Computed values

Within RPBE on r²SCAN+rVV10 geometries, the short-circuited RuO₂(100)/Pca2_1-Hf₀.₅Zr₀.₅O₂(001)/RuO₂(100) heterostructure with each electrode terminated by its O plane (8 cation planes thick, ordered alloy, rutile RuO2 strained to fit the film, abrupt single-domain model, polarization counted from cubic fluorite, with 1 O removed for each outermost cation at its top interface) (remark: not checked against measurements; an electrode reconstructed; sensitive to spin) is found to have a difference between the polarities in the two interfaces' mean electron barrier (polarized up minus down) of 0.88 eV. an MFM capacitor at V = 0 (film: Pca21 Hf₀.₅Zr₀.₅O₂ (001), both electrodes: W (110)) (8 cation planes thick, ordered alloy, bcc W strained to fit the film, abrupt single-domain model, polarization counted from cubic fluorite, with Sr in place of all the outermost cations and 1 O removed for each outermost cation at its top interface) was studied in LDA on r²SCAN+rVV10 geometries (remark: not checked against measurements), where its difference between the polarities in the two interfaces' mean electron barrier (polarized up minus down) equals 0.61 eV.